Mn substituting for Si at the coincidence interface of Si-terminated CoSi2(111) with Ta-terminated WC-type TaN(0001), one solute atom per 0.86 nm², matched at 7:12 surface cells, rotated by 10.9°, TaN strained by -2.2% and -2.2%; r2SCAN meta-GGA (remark: not checked against measurements; an idealized interface, with no sites tried inside the TaN); impurity segregation energy at the most favourable site with respect to a substitutional lattice site in bulk CoSi$_2$ (negative = exothermic) -0.36 eV
bare Pt(111), surface Pt atom (bonded to 9 Pt, and to O of the adsorbate; level with the adsorbate-free surface's top heavy atom; one of 2 alike) beside the adsorbed product of the step OMe* → O* + CH3* (earlier: OMe is adsorbed alone), coverage 0.94 per nm²; r2SCAN ΔSCF on r2SCAN+rVV10 geometries (remark: the program warned about the relaxation's electronic state; the product may have lower forms); BE(Pt 4f7/2) relative to the Fermi edge with single-line experimental calibration 71.32 eV; Pt 4f7/2 core-level shift with respect to the substrate line 0.26 eV; Pt 4f7/2 initial-state shift vs. the substrate line 0.11 eV; final-state (screening) contribution to the Pt 4f7/2 binding energy shift from the substrate line 0.15 eV
anatase TiO2 with 1 C for Ti in 16 formula units, stress-free, space group P1, the ideal anatase cell's axes a ≤ b; DFT-LDA (remark: not checked against measurements; the cell is polar, so this may be a frozen ferroelectric's response; includes local shifts around the defects); polarization estimated from nominal ionic charges 16.8 μC cm⁻²
OH-terminated β-Ga$_2$O$_3$(010) with 5.8 terminal OH/nm² plus 5.8 bridging OH/nm², reaction O-H* + AlCl3 → O-AlCl2* + HCl (first ligand exchange), A = 1.37 nm² per surface cell; RPBE//r2SCAN+rVV10 (remark: r2SCAN+rVV10 missed its lab check on barriers; a lower path may exist; the saddle may be that of another motion); activation barrier relative to an intermediate 0.64 eV; relative energy of the transition state (zero = separated reactants) -0.60 eV; reverse activation energy from an intermediate 1.00 eV
Si$_3$N$_4$ (amorphous, surface NH$_2$: 4.3 nm⁻², surface NH: 4.3 nm⁻²), etch step (*N)2SiF2 + HF(g) + HF(g) → (*N)SiF3 + *NH + HF(g) (HF breaking the Si-N back bond, with a second HF as the proton's relay; once the site has reacted with 1 HF), central Si with r(Si–F) = 1.59, 1.60 Å and r(Si–N) = 1.71, 1.73 Å before reaction, scissile bond 1.71 Å, A$_{cell}$ = 1.16 nm²; HSE06-D3(BJ)//r2SCAN+rVV10 (remark: not checked against measurements; a better way to the gas may need less; its edge-sharing tetrahedra may be unusually reactive; one patch of a glass that a learned potential made; one site of one small amorphous model; the surface is metastable, as it has a lower form); desorption energy of the gas-phase product 0.42 eV
gallium nitride (GaN), Ca–Sn defect pair ($\mathrm{Ca_{Ga}}$–$\mathrm{Sn_{Ga}}$), charge +1, spin 1/2, about C1 symmetry, nucleus: Ga with 4 N at 1.92 to 1.99 Å, 1.99 Å from the atom with the most spin; HSE06 hybrid DFT (remark: the isotropic part lacks core polarization); ⁶⁹Ga isotropic hyperfine coupling -79.7 MHz; anisotropic part (A∥ − a$_{iso}$)/2 of the ⁶⁹Ga hyperfine interaction -2.07 MHz
the reaction CH3N(CH2)CH3* → CH3N(CH)CH3* + H* on Al/Cu-terminated θ-CuAl2(101); harmonic transition-state theory on RPBE//rev-vdW-DF2; log10 k$_{fwd}$ (s⁻¹) at 200 °C 5.9; log10 k$_{fwd}$ (s⁻¹) at 300 °C 7.5; log10 k$_{fwd}$ (s⁻¹) at 400 °C 8.6; log10 of the reverse reaction rate per site in s⁻¹ at unit coverages and 300 °C 12.0
a-GaZnO (Ga:Zn = 5:1), O atom (bonded to 2 Ga and 1 Zn; 3.66 Å from the defect) at interstitial H (charge -1; as a hydroxyl; nearest metals Ga at 2.4 Å, Ga at 2.6 Å, Ga at 2.7 Å, Zn at 3.0 Å and Ga at 3.2 Å); r2SCAN meta-GGA (remark: not checked against measurements; a learned potential made the glass; metals trap two of the electrons; without the cell's charged background, about 0.2 eV higher per unit of positive charge; with the core hole its sign may differ); O 1s binding energy shift without final-state effects, relative to the O average in the defect-free film -0.08 eV; initial-state ΔBE(O 1s) vs. the same atom without the defect -0.06 eV
Ni(CH$_2$CHCH$_2$)_ads → Ni(CH$_2$CHCH)_ads + H_ads on aluminum-terminated NiAl(100); RPBE//rev-vdW-DF2 (remark: this method puts whole depositions too far uphill); reaction energy with each species adsorbed separately -0.03 eV
cubic boron nitride, Si–vacancy defect pair ($\mathrm{Si_{B}}$–$\mathrm{Vac_{B}}$), charge -1, spin 1/2, about Cs symmetry, nucleus: N with 2 B at 1.47 Å and 1 Si at 1.62 Å, 2.64 Å from the atom with the most spin; HSE06 hybrid DFT; isotropic ¹⁴N hfcc 5.37 MHz; ¹⁴N anisotropic hyperfine constant b (A∥ = a + 2b) 1.90 MHz; quadrupolar coupling constant C$_Q$ for nitrogen-14 -2.49 MHz; asymmetry parameter of the electric-field-gradient (EFG) tensor 0.41; net unpaired spin inside the atomic Voronoi polyhedron 0.031 electrons; s-projected spin magnetization within the atom's PAW sphere 0.002 electrons
amorphous phase of In-Ga-Zn-O with 1:1:4 cation stoichiometry, O atom (bonded to 1 Ga and 2 Zn; 3.10 Å from the defect) at an O vacancy (charge 0; the missing O was bonded to 1 In, 1 Ga and 2 Zn; nearest metals Ga at 1.6 Å, Zn at 1.7 Å, In at 2.1 Å, Zn at 2.6 Å and Ga at 3.3 Å); HSE06 on r2SCAN geometries (remark: such values missed their lab check; a learned potential made the glass); C_Q (e²qQ/h) of ¹⁷O 5.62 MHz
rock salt AlN with Li on 12.5% of the cation sites and Si on 25% of the cation sites, stress-free, one quasi-random Al30Si12Li6N48 cell; r2SCAN+rVV10 (remark: this method missed its lab check); energy referenced to the wurtzite polymorph 344.1 meV per formula unit